Simulation summary

formula, space group, functional, result
Ga4SnSb2Te, "I-4, #82", HSE, calculated least direct gap 0.58 eV; density 5.41 g/cm³; energy above competing phases 23 meV/atom
LiMgGa2, I4/mmm, r²SCAN+rVV10, net moment 0.00 μB/atom